Simulation summary

Compound  Symmetry  Method  Remark  Formation enthalpy [eV/atom]
Al5PdY3  P-62m, hexagonal  r2SCAN+SOC  -  -0.73
CdPb2Se3  P-3m1, trigonal  DFT (LDA)  doubtful: it includes the strain energy of another functional's geometry  -0.48
VTi7Si8  Pmmm, orthorhombic  r2SCAN-L  doubtful: it includes the strain energy of another functional's geometry  -0.41
ZnAg2Cl4  I-4, tetragonal  DFT-HSE06  -  -0.92